With DD-PBE0 on HSE06 geometries, we obtain for interstitial Ir in GaN (charge +2, spin 1/2, about Cs symmetry, nucleus: Ga with 4 N at 1.90 to 1.92 Å, 3.49 Å from the atom with the most spin) (remark: this charge is never the stable one) a ⁶⁹Ga quadrupolar coupling constant CQ of 25.9 MHz and a Voronoi spin population of the atom of 0.012 electrons. Calculations on the etch step (*GeH)(*Si)2SiH + Cl2(g) → (*GeH)(*Si)SiHCl + *SiCl (Cl2 breaking the Si-Si back bond) on (100) surface of Si0.5Ge0.5 in the 2×1 reconstruction with one H at each end of every dimer (central Si, starting bonds to H/Si/Si/Ge = 1.49/2.35/2.36/2.46 Å, dissociation of the 2.36 Å bond, 1.22 nm² per cell) with HSE06-D3(BJ)//r2SCAN+rVV10 (remark: not checked against measurements; one random arrangement of the alloy) yield an adsorption energy ΔE_ads of the unreacted species (more negative = more strongly bound) of -0.30 eV and an E(product) − E(separated reactants) of -2.22 eV. Calculations on the reaction HfH3* + F* + H2(g) → HfH4* + HF(g) at a top Hf atom (originally bonded to 6 F) on a-HfOF2 (surface area of 1.39 nm² per cell) with r2SCAN+rVV10 (remark: not checked against measurements; one site of one small amorphous model) yield a reaction energy of the ligand's uptake of 1.92 eV. Calculations on C at the O position next to Sn at the Hf position in monoclinic HfO2 (lowest-energy configuration for each charge state) with r2SCAN (remark: its two charges lie on unlike sites or axes; not checked against measurements) yield a transition level (2+/2−) above Ev of 2.14 eV, a pressure coefficient of ε(+2/-2) − EV of 9 meV/GPa and a ∂(E_CBM − ε(+2/-2))/∂P of -4 meV/GPa. Calculations on Al on Ga's site next to Li on Ga's site in β-Ga2O3 (C2/m) (charge +1, spin 3/2, on the Ga site with 4 O at a mean 1.84 Å and the Ga site with 6 O at a mean 2.00 Å, about C1 symmetry, nucleus: O with 3 Ga at 1.85 to 2.00 Å, 4.98 Å from the atom with the most spin) with DD-PBE0 on HSE06 geometries (remark: the ground state is unsure) yield a ¹⁷O Fermi contact term of -12.2 MHz, an axial component of the ¹⁷O hyperfine tensor, (A∥ − A_iso)/2 of -7.95 MHz, an oxygen-17 quadrupole coupling constant (QCC) of 3.29 MHz and a Voronoi spin population of the atom of 0.134 electrons. Calculations on P on Si's site near the interface of HfO2/SiO2 on Si(001) (2.1 Å deep in Si, interface 1, top SiO2/Si(001) interface) with HSE06 (remark: one site in one model; one charge is only metastable; includes a wider rearrangement of the stack; this method missed its lab check) yield an ε(0/-1) − E_VBM, Si of 1.19 eV. Calculations on the gas-phase dissociative electron attachment e⁻ + SiMe3(hfac) → SiMe3 + hfac⁻ (hfac: hexafluoroacetylacetonato) with PBE0-D3(BJ)//ωB97X-D3(BJ) (remark: not checked against measurements) yield a thermochemical threshold at 0 K of 0.42 eV. Calculations on Si at the La position next to a La monovacancy in hexagonal La2O3 (charge -1, spin 1/2, about C1 symmetry, nucleus: La with 7 O at 2.36 to 2.88 Å, 4.56 Å from the atom with the most spin) with PBEsol on HSE06 geometries (remark: this charge is never the stable one; the isotropic part lacks core polarization) yield an isotropic hyperfine constant a_iso of ¹³⁹La of 19.0 MHz and an axial component T of the ¹³⁹La A-tensor (A∥ = a_iso + 2T) of 9.35 MHz. Calculations on Nb migration by the vacancy mechanism in PtAl2 (Fm-3m) (on Al's site, paired with a vacancy of Al, rich limits set by the pure elements or spontaneous vacancies, ignoring other compounds) with PBEsol on r2SCAN geometries (remark: the same calculation in r2SCAN missed its lab check; diffusion in real samples may be far faster) yield a diffusion activation energy at the equilibrium vacancy concentration under Pt-rich conditions of 2.27 eV and a diffusion activation energy at the equilibrium vacancy concentration under Al-rich conditions of 3.57 eV. With PBEsol on HSE06 geometries, we obtain for an O vacancy with 2 N in place of 2 O beside it (charge +6; 0.7 Å into the amorphous In2O3 from the interface; nearest its centre are O at 1.1 Å, Hf at 1.2 Å and N at 2.1 Å) in a stack of a-HfO2 on a-In2O3 (remark: atoms' shifts narrowly missed their lab check; one small model of the interface; includes a wider rearrangement of the stack; an unsure alignment; atoms move off their sites; the defect has rebonded away from its first site) a defect-induced initial-state O 1s core-level shift for one atom 5.0 Å from the defect center of 0.15 eV. With rev-vdW-DF2, we obtain for an ordered monolayer of the carboxylic acid C3H6O2 (R-COOH → RCOO* + H*, R = ethyl, H* on a surface anion) on bare wurtzite ZnO(10-10) (3.98 molecules per nm², 2 per cell) (remark: not checked against measurements) a monolayer formation energy per molecule from the uncoated substrate and the vapor (negative values favorable) of -2.19 eV and an area-normalized reaction energy with respect to the uncoated substrate and the vapor (negative values favorable) of -8.7 eV/nm². With r2SCAN+rVV10, we obtain for HfO2 (polar orthorhombic Pca2₁) doped with Cr on 12.5% of the cation sublattice and charge-balanced by vacancies on 3.12% of O sites (stress-free, one SQS (Hf28Cr4O62), homogeneous switching, polar layers become spacers and spacers become polar) a mean anion displacement relative to the cations of 0.488 Å and a mean effective charge of an anion over its switching displacement of -1.92 e. With ωB97M-V/SMD//B3LYP-D4, we obtain for the water-phase oxidation of Ge-H in the germanium model cluster GeH2(GeH3)-H by H2O2 with HF (one-step oxidation mechanism, with 3 additional explicit waters, etchant as a preformed complex at 1 M) (remark: this method missed its lab check; the change with temperature is unreliable; B3LYP-D4 and ωB97M-V disagree, so the saddle may be misplaced; probably too high, as this functional overestimates saddles with a long O-O bond; ωB97M-V's barriers for Ge and SiGe are far above those from measured etch rates) a largest free energy barrier at 80 °C measured from the reactants or any preceding minimum of 161.1 kJ/mol and a log₁₀(k_TST/s⁻¹) per bond (80 °C, [preassociated etchant] = 1 M) of -11.0. Calculations on a Zn atom (bonded to 4 O; to 5 O without the defect; 2.44 Å from the defect) at an O vacancy (charge 0; the missing O was bonded to 1 Ga and 3 Zn; nearest metals Ga at 1.6 Å, Zn at 1.7 Å, Zn at 1.9 Å, Zn at 2.4 Å and Zn at 3.4 Å) in a-InGaZnO (In:Ga:Zn = 2:1:3) with LAK on r2SCAN geometries (remark: such values missed their lab check; a learned potential made the glass) yield a ⁶⁷Zn quadrupole coupling constant (C_Q) of -19.5 MHz. With RPBE on r2SCAN geometries, we obtain for dissolved Os in TiC (Fm-3m) (rich limits set by the pure elements or spontaneous vacancies, ignoring other compounds) (remark: not checked against measurements) an activation energy for interstitial diffusion at equilibrium under Ti-rich conditions, referenced to the most stable site of 7.72 eV and an activation energy for interstitial diffusion at equilibrium under C-rich conditions, referenced to the most stable site of 8.22 eV. With r2SCAN, we obtain for an AlGaSSe2 monolayer of the α-In2Se3 structure type, stacked Se-Al-S-Ga-Se upward from the bottom (polar initial geometry, 4-coordinated metal lower and 6-coordinated metal upper, then relaxed) (remark: not checked against measurements; the polar form is unstable; another form is lower than the polar one) a unit cell length a of 3.743 Å, a thickness measured from the bottom atomic plane to the top atomic plane of 6.05 Å, a middle anion height relative to the mean metal height, up positive of 0.316 Å, an out-of-plane polarization P_2D (positive upward) of -12.53 pC/m and a voltage of the top-side vacuum with respect to the bottom-side vacuum of -1.415 V.